In₂Al₂BAs₅ [No. 160], lead on the indium site (Pb_In) (site 2 of 2), 1 of 8 replaced / DFT-LDA / computed HOMO-LUMO energy gap ΔEHL 0.000 eV